Computed values

Crystal, Case, Theory, Remark, Result
amorphous HfO₂ film surface with an areal OH density of 6.7/nm², "reaction O-H* + Hf(NMe2)4 → O-Hf(NMe2)3* + HNMe2 (Hf(NMe2)4 = tetrakis(dimethylamido)hafnium) at a full inhibitor layer of (dimethylamino)dimethyl(3,3,3-trifluoropropyl)silane (bound by SiMe2(C2H4CF3)(NMe2) + H* → SiC5H10F3* + C2H7N; 1.7 per nm²), less one molecule per cell,, cell footprint 1.19 nm²", r²SCAN+rVV10, not checked against measurements; one patch of a glass that a learned potential made, "reaction energy to the adsorbed products, relative to the separated reactants -1.38 eV; overall reaction energy, separated reactants to separated products -1.92 eV"
amorphous SiO₂ film surface with an areal OH density of 4.1/nm², "reaction [C4H12NSi]* + CoCp(CO)2 → [C4H12NSi]Co(C5H5)(CO)* + CO (CoCp(CO)2 = dicarbonyl(cyclopentadienyl)cobalt) at a full inhibitor layer of bis(dimethylamino)dimethylsilane (bound by SiMe2(NMe2)2 + H* → SiC4H12N* + C2H7N; 2.1 per nm²), 10 Pa gas pressure, 1.45 nm² cell", transition-state theory on r²SCAN+rVV10, not checked against measurements; one patch of a glass that a learned potential made; the slab has a lower form; with estimated vibrations, Arrhenius activation energy for reaction from the adsorbed state (250 °C) 2.00 eV; base-10 logarithm of the Arrhenius A factor for reaction from the adsorbed precursor state in s⁻¹ at 250 °C 12.8; log10[k(250 °C)/s⁻¹] for the adsorbed precursor state reacting -6.5; log10 of the backward rate constant (s⁻¹) at 250 °C 11.9; Arrhenius-form activation energy for release of the gaseous product from the surface at 250 °C 0.20 eV; log10(ν_des / s⁻¹) of the gaseous product at 250 °C 14.8
bare ruthenium(0001), "tricarbonyl(trimethylenemethane)ruthenium adsorbed on a full inhibitor layer of imidazole (bound by imidazole → C3H3N2* + ½ H2; 4.4 per nm²), less one molecule per cell,, cell footprint 1.57 nm²", transition-state theory on optB88-vdW//r²SCAN+rVV10, not checked against measurements; with estimated vibrations, Arrhenius desorption activation energy of the intact molecule at 250 °C 0.77 eV; log10 of the rate coefficient for molecular desorption in s⁻¹ at 150 °C 8.3; log10 of the rate coefficient for molecular desorption in s⁻¹ at 250 °C 10.1; log10 of the rate coefficient for molecular desorption in s⁻¹ at 350 °C 11.3
amorphous Al₂O₃ film surface with an areal OH density of 7.2/nm², "reaction O-H* + ZnEt2 → O-ZnEt* + C2H6 (ZnEt2 = diethylzinc) at a full inhibitor layer of (dimethylamino)trimethylsilane (bound by SiMe3(NMe2) + H* → SiC3H9* + C2H7N; 2.7 per nm²), 10 Pa gas pressure, 1.11 nm² cell", transition-state theory on rev-vdW-DF2//r²SCAN+rVV10, not checked against measurements; one patch of a glass that a learned potential made; the slab has a lower form; with estimated vibrations, "log10 of the net rate per site in s⁻¹ at 150 °C, ignoring competing reactions -2.5; log10 of the net rate per site in s⁻¹ at 250 °C, ignoring competing reactions -2.2; log10 of the net rate per site in s⁻¹ at 350 °C, ignoring competing reactions -2.0"
"amorphous WO₃ with an OH density of 4.1 nm⁻², as a model of native W oxide", "H2O adsorbed on a full inhibitor layer of trimethoxy(propyl)silane (bound by Si(nPr)(OMe)3 + H* → SiC5H13O2* + CH4O; 2.0 per nm²), cell footprint 1.46 nm²", optB88-vdW//r²SCAN+rVV10, r2SCAN+rVV10 missed its lab check on layers' densities and losses; one patch of a glass that a learned potential made, non-dissociative adsorption energy (negative if bound) -0.35 eV
bare W(110), "(cyclopentadienyl)tris(dimethylamido)zirconium adsorbed on a full inhibitor layer of aniline (bound by aniline → C6H6N* + ½ H2; 2.7 per nm²), less one molecule per cell,, 1.48 nm² cell, gas at 10 Pa", transition-state theory on optB88-vdW//r²SCAN+rVV10, not checked against measurements; with estimated vibrations, "log10 θeq of the intact molecule at 250 °C, neglecting reactions -5.5"
clean TiN(100) surface, "H2 adsorbed on a full inhibitor layer of methanethiol (bound by MeSH → CH3S* + ½ H2; 6.2 per nm²), cell footprint 1.78 nm²", r²SCAN+rVV10, -, nearest-neighbor distance from the molecule's H to surface Ti 2.14 angstrom; (d_ads − d_gas)/d_gas for the molecule's most stretched H-H bond 3 %; Bader charge of the adsorbate -0.02 e
"β-Si3N4(0001) with 6.0 OH and 6.0 NH per nm², carrying the product of O-H* + Ru(dmpd)2 → O-Ru(dmpd)* + Hdmpd", "reaction Ru(dmpd)* + H2 → RuH(dmpd)* + H* (with that H on an atom that held the fragment), cell footprint 1.50 nm²", rev-vdW-DF2//r²SCAN+rVV10, not checked against measurements; the precursor's own reaction is doubtful; the slab has a lower form, "ΔE‡ (from the adsorbed state) 0.78 eV; apparent barrier (transition state vs. separated reactants) 0.57 eV; reaction energy to the adsorbed products, relative to the separated reactants 0.15 eV"
bare copper(110), "reaction C4H9S* → C4H9* + S* at a full inhibitor layer of butanethiol (bound by BuSH → C4H9S* + ½ H2; 5.6 per nm²), cell footprint 1.08 nm²", transition-state theory on rev-vdW-DF2//r²SCAN+rVV10, "r2SCAN+rVV10 missed its lab check on layers' densities and losses; a surface atom is also pulled from its site; other bonds change too; the product can fall back, so it assumes a further step that takes 1 s; the products may lie far above their lowest places; with estimated vibrations", "log10 of the net rate per site in s⁻¹ at 150 °C, ignoring competing reactions -2.9; log10 of the net rate per site in s⁻¹ at 250 °C, ignoring competing reactions -2.3; log10 of the net rate per site in s⁻¹ at 350 °C, ignoring competing reactions -2.0; log10 of the net rate per site in s⁻¹ at 450 °C, ignoring competing reactions -1.7"
bare Mo(110), "reaction ZnEt2 → C4H9Zn* + H* (by C-H scission; ZnEt2 = diethylzinc) at a full inhibitor layer of butanethiol (bound by BuSH → C4H9S* + ½ H2; 5.9 per nm²), 1.54 nm² cell, gas at 10 Pa", transition-state theory on optB88-vdW//r²SCAN+rVV10, "not checked against measurements; from a constrained structure, not a true saddle; other bonds change too; the inhibitors move aside, over an unknown barrier; the top may be a constrained point on the way into the layer; with estimated vibrations", log10 of the backward rate constant (s⁻¹) at 250 °C -0.3
"Cu2O(100) with 5.6 bridging OH per nm² (a model of copper's native oxide), carrying the product of O-H* + Mo(MeCp)(CO)2(NO) → O-Mo(CO)2(NO)* + MeCpH", "reaction Mo(CO)2(NO)* + H2 → MoH(CO)2(NO)* + H* (with that H on an atom that held the fragment), 10 Pa gas pressure, 1.43 nm² cell", transition-state theory on optB88-vdW//r²SCAN+rVV10, "not checked against measurements; the product can fall back, so it assumes a further step that takes 1 s", "log10 of the net rate per site in s⁻¹ at 150 °C, ignoring competing reactions -10.0; log10 of the net rate per site in s⁻¹ at 250 °C, ignoring competing reactions -9.9; log10 of the net rate per site in s⁻¹ at 350 °C, ignoring competing reactions -9.9; log10 of the net rate per site in s⁻¹ at 450 °C, ignoring competing reactions -10.0"
"Si(100)-(2×1), with one H on each dimer atom, carrying the product of MoOCl4 → MoOCl3* + Cl* (opening one of the surface's Si-Si bonds)", "H2 adsorbed, cell footprint 1.18 nm²", optB88-vdW//r²SCAN+rVV10, not checked against measurements; the precursor's own reaction is doubtful, non-dissociative adsorption energy (negative if bound) -0.08 eV